Computed values

Formula & System & Theory & Remark & Highest occupied level of the slab (after the step, with any gaseous product gone, relative to vacuum) [eV] & Lowest unoccupied level of the slab (after the step, with any gaseous product gone, relative to vacuum) [eV] & Change in the cell's outward dipole (after the step, with any gaseous product gone, from the surface before the step) [e Å] \\
\hline
α-cristobalite SiO2(101) with 4.9 single silanols per nm² & reaction Ga-O-H* + Sn(NMe2)4 → Ga-O-Sn(NMe2)3* + HNMe2 (next cycle's ligand exchange; following O-H* + GaMe3 → O-GaMe2* + CH4 and then O-GaMe2* + H2O → O-GaMe(OH)* + CH4 and then O-GaMe(OH)* + H2O → O-Ga(OH)2* + CH4; the grafted Ga is bonded to one O and one OH of the surface), 1.63 nm² cell & r2SCAN+rVV10 & the starting surface has a lower form & -5.42 & -2.16 & 0.85 \\